Calculations on monoclinic ordered In0.75Ga0.25P0.75Sb0.25 (#6) with PET-MAD-S 1.6 (machine-learned potential) yield a ΘD (elastic) of 270.9 K.
Calculations on tetragonal ordered CdSn0.5Si0.5N2 (#82) with PBEsol yield a ΘD (elastic) of 440.5 K.
Calculations on orthorhombic TiNbRu4Al2 (#25) with PBEsol yield a ΘD (elastic) of 381.0 K.
With PBEsol, we obtain for trigonal Ba2Au (#164) a ΘD (elastic) of 97.26 K.